First-principles data

* Nb2WMo2 (space group R-3m), -1% biaxial strain in the (0001) plane: r2SCAN (remark: doubtful) strain energy 3.142 meV/atom
* monoclinic WTiO5 (space group C2, no. 5): AM05 (remark: doubtful) directionally averaged hole effective mass (harmonic mean) 3.282 mₑ